Computed values

| formula | symmetry | system | theory | remark | result | measured |
|---|---|---|---|---|---|---|
| Mo4V5 | I4/mmm | - | r2SCAN | - | length of lattice vector a 9.154 Å; c 3.053 Å | - |
| Mn3Co5Ni2 | P4mm | Fe substituting for Co (site 1 of 5), 20% Fe | PBEsol | not the ground state; doubtful | length of lattice vector a 2.424 Å; c 17.62 Å; mean distance between the dopant and its 12 nearest neighbours 2.477 Å; volume change per atom 0.520 % | - |
| TiHfS2Se2 | - | sheet | r2SCAN | - | length of lattice vector a 3.610 Å; b lattice parameter 6.248 Å; out-of-plane distance between the outermost atoms 2.984 Å | - |
| Sc2HfSiO7 | Cm | Se substituting for O (site 3 of 5), 14.3% Se | HSE06 | - | length of lattice vector a 7.678 Å; b lattice parameter 8.176 Å; c 5.602 Å; average distance from the dopant site to its nearest neighbor 2.256 Å; volume change per atom 12.07 % | - |
| GaSn15Si12Ge20 | P1 | - | r2SCAN | - | length of lattice vector a 10.75 Å; b lattice parameter 10.75 Å; c 11.00 Å | - |
| Au2HoSi2 | I4/mmm | - | PBEsol | - | length of lattice vector a 4.235 Å; c 10.10 Å; D_calc 11.28 g/cc; ⟨dNN⟩ 2.567 Å; min. internuclear distance 2.287 Å | a = 4.224, c = 10.12 Å (ThCr2Si2 type, X-ray powder diffraction) |
| Co3Ag | P-6m2 | Au substituting for Ag, 1 in 9 | r2SCAN | - | length of lattice vector a 2.625 Å; c 8.452 Å; volume change per atom 0.577 % | - |
| AlGa2In3As6 | Pmm2 | Si_Ga defect, 1 in every 4 substituted | r2SCAN | - | length of lattice vector a 4.194 Å; b lattice parameter 12.48 Å; c 5.874 Å; mean distance between the dopant and its 4 nearest neighbours 2.421 Å; volume change per atom 0.500 % | - |
| AlGaAsSb | P3m1 | Ge_Sb defect (next to 4 Ga), 1 in every 9 substituted | r2SCAN | - | length of lattice vector a 4.153 Å; c 20.52 Å; mean distance between the dopant and its 4 nearest neighbours 2.430 Å; volume change per atom -1.446 % | - |
| MgAg8Sn2 | C2/m | - | r2SCAN | - | length of lattice vector a 15.41 Å; b lattice parameter 4.144 Å; c 6.648 Å; D_calc 9.124 g/cc; ⟨dNN⟩ 2.885 Å; cell angle beta (conventional cell) 105.3 deg | - |
| 4Hb-TaS2 | - | Nb_Ta defect (site 1 of 2), 1 in every 12 substituted | r2SCAN+D3(BJ) | - | length of lattice vector a 3.341 Å; c 23.75 Å; mean distance between the dopant and its 6 nearest neighbours 2.473 Å; volume change per atom -0.017 % | - |
| HfPdAgAl | F-43m | - | r2SCAN | - | length of lattice vector a 6.466 Å | - |
| hexagonal delafossite CuYO2 | - | Ca_Y defect, 1 in every 8 substituted | r2SCAN | - | length of lattice vector a 3.527 Å; c 11.39 Å; mean distance between the dopant and its 6 nearest neighbours 2.357 Å; volume change per atom 0.146 % | - |
| In2Al2N3Sb | Pm | Si substituting for N (site 3 of 6), 1 in 12 | r2SCAN | - | length of lattice vector a 6.566 Å; b lattice parameter 3.458 Å; c 12.36 Å; mean distance between the dopant and its 2 nearest neighbours 2.362 Å; volume change per atom 5.470 % | - |
| Pb7S5SeTe | Imm2 | - | r2SCAN | - | length of lattice vector a 4.294 Å; b lattice parameter 6.112 Å; c 30.27 Å | - |
| ZrVCu2Ge4 | P4mm | - | r2SCAN | - | length of lattice vector a 3.691 Å; c 8.934 Å | - |
| Nb7Mo5 | Cmmm | V substituting for Mo (next to 4 Mo and 4 Nb), 1 in 10 | r2SCAN | - | length of lattice vector a 6.474 Å; b lattice parameter 19.39 Å; c 3.215 Å; mean distance between the dopant and its 8 nearest neighbours 2.756 Å; volume change per atom -0.539 % | - |
| HfNH | F-43m | As_N defect, 7.69% As-doped | HSE06 | - | length of lattice vector a 5.013 Å; mean distance between the dopant and its 4 nearest neighbours 2.487 Å; volume change per atom 5.070 % | - |
| hexagonal Ti5Si3 | - | Pt_Ti defect (15-fold site), 1 in every 20 substituted | PBEsol | - | length of lattice vector a 7.396 Å; c 5.062 Å; mean distance between the dopant and its 15 nearest neighbours 2.962 Å; volume change per atom -0.756 % | - |
| BiSrCs | P4/nmm | - | r2SCAN | - | length of lattice vector a 5.798 Å; c 9.033 Å | - |
| V4W5 | I4/mmm | Ti substituting for V, 12.5% Ti | r2SCAN | - | length of lattice vector a 9.264 Å; c 3.108 Å; mean distance between the dopant and its 8 nearest neighbours 2.702 Å; volume change per atom 1.198 % | - |
| GaAl2PSb2 | Cm | As substituting for P, 1 in 6 | r2SCAN | - | length of lattice vector a 13.92 Å; b lattice parameter 4.196 Å; c 5.932 Å; mean distance between the dopant and its 4 nearest neighbours 2.482 Å; volume change per atom 0.629 % | - |
| Ga2Hf5Sb | Fmmm | - | r2SCAN | - | length of lattice vector a 10.12 Å; b lattice parameter 10.12 Å; c 12.47 Å | - |
| D019 Mn3Ge | - | Ag_Ge defect, 1 in every 6 substituted | r2SCAN | - | length of lattice vector a 5.528 Å; c 4.450 Å; mean distance between the dopant and its 12 nearest neighbours 2.778 Å; volume change per atom 4.810 % | - |